DFT results

formula & symmetry & functional & remark & bulk modulus K [GPa] \\
\hline
BiCa4S2I & I4/mmm & LDA & - & 47 \\
Au4YMg3 & P4/mmm & PBEsol & - & 92 \\
WHf5 & P4/mmm & HSE06 & - & 111 \\
RuMo3CN3 & Pm & SevenNet-0 (machine-learned potential) & doubtful: the cell is unstable against strain in DFT & 249 \\
GaCsH2 & Cmcm & PET-OMAD-S (machine-learned potential) & - & 17 \\
CaPtBr6 & R-3 & PET-OMat-S (machine-learned potential) & - & 19 \\
Ga3In2N5 & Imm2 & PET-MAD-S 1.6 (machine-learned potential) & - & 164 \\
InCuSb & F-43m & BEEF-vdW & - & 55 \\